When orthorhombic La₂Lu₂SiGeO (space group Cmmm) is calculated with r2SCAN meta-GGA, the ΔHf is -1.54 eV atom⁻¹.

When trigonal Ru₅RhPt₂ (space group P3m1) (uniaxial strain ∥ [112̄0]: +2.25%, transverse dimensions constant) is calculated with optB88-vdW, the density of states within about 0.2 eV of the Fermi energy is 1.075 states/eV per atom.

We ran SevenNet-0 (machine-learned potential) on trigonal LaPtSbO₆ (space group P3̄1c) and found that its ΔHf is -1.80 eV atom⁻¹.

We ran r2SCAN meta-GGA on tetragonal RbAgC₂ (space group P4/mmm) and found that its V/N is 26.8 Å^3/atom.